DFT results

- GaB$_2$P$_3$ (space group P3m1), neutral missing P atom (VP) (site 5 of 6), 48-atom supercell, elemental reference states: LDA (remark: doubtful: it includes the strain energy of another functional's geometry) formation energy E$_f$ 3.30 eV
- FePdNi$_6$ (space group P-6m2), neutral missing Ni atom (VNi) (site 1 of 2), cell size N$_{atoms}$ = 24: r²SCAN density of states N(E) averaged over approximately E$_F$ ± 0.4 eV 0.999 states/eV per atom, spin polarisation of the electronic states near the Fermi level -68.89 %, largest local spin magnetic moment μ$_{spin}$ 3.194 μB
- MnCu2Zn6 (space group C2/m), (010) surface, 5.7 Å film: HSE12 (remark: not the ground state) net spin moment 0.48 Bohr magnetons per atom
- (11-20)-oriented SrMg$_2$Pt surface (space group R3m), film 13.8 angstroms in thickness: r2SCAN+SOC (remark: doubtful) density of states N(E) averaged over approximately E$_F$ ± 0.2 eV 0.527 states/eV per atom
- (11-20)-oriented Ru$_3$Pt$_2$Ni surface (space group P3m1), film 4.1 angstroms in thickness: PBEsol E$_{surf}$ 2.88 J m⁻²
- (110)-oriented ZrPbO$_4$ surface (space group I4$_1$md), film 4.9 angstroms in thickness: r2SCAN+rVV10 (remark: doubtful: it includes the strain energy of another functional's geometry) E$_{surf}$ 1.39 J m⁻²
- LiNi2P2 (space group I4/mmm): PBEsol density of states N(E) averaged over approximately E$_F$ ± 0.4 eV 0.502 states/eV per atom
- Ga$_5$AlN$_6$ (space group Pm), neutral missing Ga atom (VGa) (site 5 of 5), 24-atom supercell, elemental reference states: r²SCAN formation energy E$_f$ 7.11 eV
- Ag5Zn2Ga4 (space group C2/m), (110) surface, 9.0 Å film: HSE06 WF 4.08 eV
- bismuth oxyselenide (space group I4/mmm), Nb replacing Bi (NbBi), sublattice concentration 1/10: r²SCAN a-axis lattice constant 3.874 angstrom, c lattice constant 12.15 angstrom, average distance from the impurity site to the 4 nearest atoms 2.107 angstrom, change in average atomic volume -2.059 %
- V$_6$RhNi (space group Pm-3): r²SCAN a-axis lattice constant 4.694 angstrom, mass density 7.503 g/cm³, mean nearest-neighbor separation 2.392 angstrom, average distance d$_{avg}$ from V to the 14 nearest atoms 2.727 angstrom
- RbCdBiBr$_5$Cl (space group P1): HSE06 average distance d$_{avg}$ from Cl to the 2 nearest atoms 2.703 angstrom
- AlB2-type vanadium diboride, N replacing B (N$_\text{B}$), sublattice concentration 1/16: r²SCAN density of states N(E) averaged over approximately E$_F$ ± 0.4 eV 0.487 states/eV per atom
- Ba$_3$Hf$_2$O$_7$ (space group I4/mmm), Sc replacing Hf (ScHf), sublattice concentration 1/4: HSE06 calculated maximum bandgap in the neighbourhood of the Fermi energy 4.601 eV, calculated ε(lowest unoccupied) − ε(highest occupied) 0.000 eV, largest local spin magnetic moment μ$_{spin}$ 0.390 μB
- Ti$_3$Fe$_4$Ga (space group P4/mmm), neutral missing Fe atom (VFe) (14-fold site), 32-atom supercell, elemental reference states: PBEsol (remark: doubtful: a label or description may not fit the structure that was computed) formation energy E$_f$ 2.35 eV
- ordered Ba$_{0.5}$Ca$_{0.5}$Au (space group P4/mmm): PBEsol density of states N(E) averaged over approximately E$_F$ ± 0.2 eV 0.659 states/eV per atom, mean carrier speed at the Fermi energy 5.263 10⁵ m/s, G$_H$ 19.94 GPa, Hill Young's modulus E$_H$ 52.46 GPa, elastic stiffness constant C$_{11}$ 68.46 GPa, elastic stiffness constant C$_{12}$ 33.85 GPa